First-principles data

With MS-PBEl, we obtain for Re4Fe7RhSi4 (P-43m) a density of states within about 0.4 eV of the Fermi energy of 0.648 states/eV per atom, a degree of spin polarisation around EF of 47.66 % and a largest local magnetic moment (spin contribution) of 1.472 μB.
Calculations on Ti2AlC MAX phase ((10-10)-plane biaxial strain: +3%) with SevenNet-l3i5 (machine-learned potential) yield a strain energy Es of 18.95 meV/atom and an average of the two in-plane principal stresses (tension taken as positive) of 6.919 GPa.